Computed values

| Crystal | Symmetry | Case | Method | Result | experimental value |
|---|---|---|---|---|---|
| CuRuO$_3$ | #204 | - | r2SCAN | calculated width of the forbidden gap in the insulating spin sub-band 0.65 eV | - |
| C2H3CdCl2N3S | P21/c | - | r2SCAN | non-SOC r2SCAN band gap 4.03 eV | - |
| CsLaMgSe₃ | Cmcm, No. 63 | - | r2SCAN+rVV10 | average Bader charge of Cs 0.81 e; average Bader charge of La 1.85 e; average Bader charge of Mg 1.63 e; average Bader charge of Se -1.43 e | - |
| Sc$_5$ON$_4$ | #71 | - | r2SCAN | modulus of rigidity (G) 162 GPa; elastic modulus 385 GPa; lateral contraction ratio ν 0.19; density 4.37 g/cc; bulk modulus (K) 209 GPa; elastic anisotropy (universal index) 0.01 | - |
| NaAg$_2$AsO$_4$ | #121 | - | r2SCAN | EFG V$_{zz}$ (Na) 1.89 ×10²¹ V/m²; asymmetry parameter of the electric field gradient at Na 0.00; modulus of the sodium nuclear quadrupole coupling e²Qq/h 4.75 MHz; maximum sodium nuclear quadrupole resonance (NQR) frequency 2.37 MHz; EFG V$_{zz}$ (Ag) -5.89 ×10²¹ V/m²; asymmetry parameter of the electric field gradient at Ag 0.00 | - |
| Sr3Ce2ZrAs6 | C2/m | - | r2SCAN+rVV10 shifted to the HSE06 gap | index of refraction along b at a wavelength of 589 nm 2.96; n(589 nm) at 4° from the a axis 3.02; refractive index approximately perpendicular to (001) at a wavelength of 589 nm 3.25 | - |
| Ca$_2$YZn$_4$Si$_4$ | #71 | - | r2SCAN | EFG V$_{zz}$ (Ca) 0.68 ×10²¹ V/m²; asymmetry parameter of the electric field gradient at Ca 0.87; modulus of the calcium nuclear quadrupole coupling e²Qq/h 0.676 MHz; maximum calcium nuclear quadrupole resonance (NQR) frequency 0.133 MHz; EFG V$_{zz}$ (Y) -1.86 ×10²¹ V/m²; asymmetry parameter of the electric field gradient at Y 0.46 | - |
| InAl4Te7 | Pmn21 | - | r2SCAN+rVV10 | calculated bandgap 0.29 eV | - |
| La$_{20}$Cu$_9$O$_{40}$ | #2 | - | r2SCAN | formation energy -2.87 eV per atom | - |
| Ba3Al2As4 | C2/c | - | r2SCAN+rVV10 | shortest Al–As distance 2.49 Å; shortest Ba–As distance 3.23 Å | - |
| Bi2ScIrO8 | Cmmm | 193Ir Mössbauer spectrum | r2SCAN | Ir Mössbauer shift δ (w.r.t. Ir metal) -0.40 mm/s | - |
| Y$_3$AgO$_6$ | #2 | - | r2SCAN shifted to the HSE06 gap | RI (long-wavelength limit) 2.21; electronic part of the relative permittivity (ε$_{el}$) 4.87; RI at 589 nm 2.36; optical birefringence (λ → ∞) 0.442; birefringence (λ = 589 nm) 0.611; photon energy at which the direct absorption coefficient reaches 1 μm⁻¹ 2.68 eV | - |
| ZrRhGe | Pnma | - | r2SCAN | mean atomic volume 16.7 Å³/atom | - |
| Mo$_3$RhB$_3$ | #63 | - | r2SCAN | resistivity × MFP, worst axis 19.1 ×10⁻¹⁶ Ω m² | - |
| Hf$_2$ZrNb | #123 | - | r2SCAN | λ at the reflectance dip 420 nm; R at the reflectance dip 40 % | - |
| Tl$_4$V$_3$F$_{10}$ | #139 | - | HSE06 | calculated bandgap 2.03 eV | - |
| YAu$_6$In | #12 | - | r2SCAN | imaginary part of the interband dielectric function at 3 eV 7.9; imaginary part of the interband dielectric function at 5 eV 5.6 | - |
| K$_3$NaU$_2$Te$_6$ | #12 | - | r2SCAN+rVV10 | number of 3p electrons per potassium atom in filled states 6.0; normalized first moment of the occupied K 3p projected density of states about E$_F$ -14.24 eV; number of 6d electrons per uranium atom in filled states 2.4; number of 5f electrons per uranium atom in filled states 2.9; normalized first moment of the occupied U 5f projected density of states about E$_F$ -0.85 eV; number of 5s electrons per tellurium atom in filled states 1.7 | - |
| VNi9Si2 | P4/mmm | - | r2SCAN | imaginary part of the interband dielectric function at 0.5 eV 44; imaginary part of the interband dielectric function at 0.75 eV 64; imaginary part of the interband dielectric function at 1 eV 59; imaginary part of the interband dielectric function at 1.25 eV 62; imaginary part of the interband dielectric function at 1.5 eV 54; imaginary part of the interband dielectric function at 2 eV 34 | - |
| Hf2Ti3TaN6 | C2/m | - | r2SCAN | imaginary part of the interband dielectric function at 0.5 eV 90; imaginary part of the interband dielectric function at 0.75 eV 32; imaginary part of the interband dielectric function at 1 eV 16; imaginary part of the interband dielectric function at 1.25 eV 8.9; imaginary part of the interband dielectric function at 1.5 eV 5.7; imaginary part of the interband dielectric function at 2 eV 3.2 | - |
| RbV$_5$S$_8$ | #8 | - | r2SCAN | modulus of rigidity (G) 42.2 GPa; elastic modulus 104 GPa; lateral contraction ratio ν 0.23; density 3.81 g/cc; bulk modulus (K) 64.2 GPa; elastic anisotropy (universal index) 0.33 | - |
| ZrO2 | Pnma | - | HSE06 | calculated bandgap 5.52 eV | ZrO2 (phase not stated): band gap 5.8 eV |
| K$_2$ScPaTe$_4$ | #10 | - | r2SCAN+rVV10 | avg. Bader vol. (K) 22.1 Å^3; avg. Bader vol. (Sc) 12.6 Å^3; avg. Bader vol. (Pa) 24.2 Å^3; avg. Bader vol. (Te) 47.3 Å^3 | - |
| ordered Cu$_2$Ga$_{0.5}$Al$_{0.5}$ | #12 | - | r2SCAN | elastic stiffness constant C$_{11}$ 219 GPa; elastic stiffness constant C$_{12}$ 136 GPa; elastic stiffness constant C$_{13}$ 85.0 GPa; elastic stiffness constant C$_{22}$ 151 GPa; elastic stiffness constant C$_{23}$ 143 GPa; elastic stiffness constant C$_{33}$ 200 GPa | - |